First-principles data

Calculations on the reaction O-H* + Hf(MeCp)2Me2 → O-Hf(MeCp)2Me* + CH4 (Hf(MeCp)2Me2 = dimethylbis(methylcyclopentadienyl)hafnium) at a full inhibitor layer of (dimethylamino)trimethylsilane (bound by SiMe3(NMe2) + H* → SiC3H9* + C2H7N; 2.5 per nm²) on a-HfO2 slab with 6.7 surface OH per nm² (simulation cell cross-section 1.19 nm²) with r²SCAN+rVV10 (remark: a surface atom is drawn up, over an unknown barrier; an unconfirmed saddle; one patch of a glass that a learned potential made) yield a partial charge of the reacting O atom at the transition state from Bader analysis of -1.27 e, a partial charge of the reacting H atom at the transition state from Bader analysis of 0.44 e, a partial charge of the reacting Hf atom at the transition state from Bader analysis of 2.21 e and a partial charge of the reacting C atom at the transition state from Bader analysis of -0.48 e.